| compound | symmetry | method | computed min. direct gap [eV] |
|---|---|---|---|
| Pb3PtS7Te | R3m | Hartree-Fock | 6.830 |